First-principles data

crystal; case; functional; remark; oxygen-17 quadrupolar coupling C_Q [MHz]
amorphous InGaZnO4; "O atom (bonded to 2 In and 1 Zn; 3.47 Å from the defect) at interstitial H (charge -1; as H on metal; nearest metals Zn at 1.6 Å, Zn at 1.7 Å, Zn at 3.0 Å, Ga at 3.1 Å and Zn at 3.2 Å)"; LAK on r2SCAN geometries; "such values missed their lab check; a learned potential made the glass; usually not the lowest form at this charge"; 2.92